compound & space group & functional & result \\
\hline
Sr4CdSi7 & Fmm2 & r²SCAN & superconducting gap variation across the Fermi surface (r2SCAN, SOC-corrected where applicable) 36 %; defect-free London length λ$_L$ calculated with r2SCAN, including the spin-orbit correction if any 71 nm; r2SCAN superconducting coherence length in the clean limit, including any spin-orbit correction 67 nm; r2SCAN λ⟨ω²⟩ with spin-orbit correction where applied 332 meV²; logarithmic average phonon frequency ω$_{log}$ in r2SCAN, including any spin-orbit correction 14.0 meV \\
Mg$_3$B$_5$C & P-62m & r²SCAN & superconducting gap variation across the Fermi surface (r2SCAN, SOC-corrected where applicable) 282 %; defect-free London length λ$_L$ calculated with r2SCAN, including the spin-orbit correction if any 42 nm; r2SCAN superconducting coherence length in the clean limit, including any spin-orbit correction 581 nm; r2SCAN λ⟨ω²⟩ with spin-orbit correction where applied 2376 meV²; logarithmic average phonon frequency ω$_{log}$ in r2SCAN, including any spin-orbit correction 67.7 meV \\
ScZr4N4 & I4/m & r²SCAN & superconducting gap variation across the Fermi surface (r2SCAN, SOC-corrected where applicable) 87 %; defect-free London length λ$_L$ calculated with r2SCAN, including the spin-orbit correction if any 62 nm; superconducting coherence length in the clean limit 34 nm; r2SCAN λ⟨ω²⟩ with spin-orbit correction where applied 1258 meV²; logarithmic average phonon frequency ω$_{log}$ in r2SCAN, including any spin-orbit correction 34.1 meV \\
A7 P & R-3m & r²SCAN & superconducting gap variation across the Fermi surface (r2SCAN, SOC-corrected where applicable) 119 %; defect-free London length λ$_L$ calculated with r2SCAN, including the spin-orbit correction if any 76 nm; r2SCAN superconducting coherence length in the clean limit, including any spin-orbit correction 636 nm; r2SCAN λ⟨ω²⟩ with spin-orbit correction where applied 367 meV²; logarithmic average phonon frequency ω$_{log}$ in r2SCAN, including any spin-orbit correction 21.1 meV \\
TiVC$_2$ & Fd-3m & r²SCAN & superconducting gap variation across the Fermi surface (r2SCAN, SOC-corrected where applicable) 61 %; London penetration depth λ$_L$ in the clean limit 59 nm; r2SCAN superconducting coherence length in the clean limit, including any spin-orbit correction 79 nm; r2SCAN λ⟨ω²⟩ with spin-orbit correction where applied 1251 meV²; logarithmic average phonon frequency ω$_{log}$ in r2SCAN, including any spin-orbit correction 36.6 meV \\
Ti$_3$NbN$_4$ & R-3m & r²SCAN & superconducting gap variation across the Fermi surface (r2SCAN, SOC-corrected where applicable) 60 %; defect-free London length λ$_L$ calculated with r2SCAN, including the spin-orbit correction if any 73 nm; r2SCAN superconducting coherence length in the clean limit, including any spin-orbit correction 92 nm; r2SCAN λ⟨ω²⟩ with spin-orbit correction where applied 921 meV²; logarithmic average phonon frequency ω$_{log}$ in r2SCAN, including any spin-orbit correction 33.7 meV \\
MgAl3 & P3m1 & r²SCAN & superconducting gap variation across the Fermi surface (r2SCAN, SOC-corrected where applicable) 31 %; defect-free London length λ$_L$ calculated with r2SCAN, including the spin-orbit correction if any 37 nm; r2SCAN superconducting coherence length in the clean limit, including any spin-orbit correction 663 nm; r2SCAN λ⟨ω²⟩ with spin-orbit correction where applied 271 meV²; ω$_{ln}$ 17.7 meV \\
Zr$_3$TiN$_4$ & R-3m & r²SCAN & superconducting gap variation across the Fermi surface (r2SCAN, SOC-corrected where applicable) 34 %; defect-free London length λ$_L$ calculated with r2SCAN, including the spin-orbit correction if any 38 nm; r2SCAN superconducting coherence length in the clean limit, including any spin-orbit correction 43 nm; r2SCAN λ⟨ω²⟩ with spin-orbit correction where applied 1166 meV²; logarithmic average phonon frequency ω$_{log}$ in r2SCAN, including any spin-orbit correction 29.1 meV \\